Calculated properties

formula  space group  functional  volume [Å3/atom]
WFeC  Pnma, orthorhombic  r²SCAN  10